DFT results

At the r2SCAN molecular dynamics level, one impact of a neutral 50 eV Ar atom on H/Si(111) at 1 ML on top Si sites with 5.2 H atoms per nm² swapped for F (incident along the normal, aimed at a point 0.1 Å from the highest Si atom, on a line that passes 0.10 Å from H 1.5 Å above the top and 0.10 Å from Si at the top, slab at 0 K, depths below the host's highest atom, negative above it) (remark: one trajectory, not a mean) shows a potential energy change ΔV at 0.8 fs along the trajectory of 0.00 eV, a potential energy change ΔV at 5 fs along the trajectory of 0.11 eV, a potential energy change ΔV at 9.2 fs along the trajectory of 1.04 eV, a potential energy change ΔV at 13.4 fs along the trajectory of 5.48 eV, a potential energy change ΔV at 16.7 fs along the trajectory of 12.37 eV and a potential energy change ΔV at 18.2 fs along the trajectory of 10.67 eV.